Calculations on the reaction O-H* + GeH4 → O-GeH3* + H2 (first ligand exchange) on α-cristobalite SiO2(101) with 4.9 single silanols per nm² (1.63 nm² cell) with r2SCAN+rVV10 yield a post-reaction bond distance R(Ge-O) of the newly formed bond of 1.80 Å.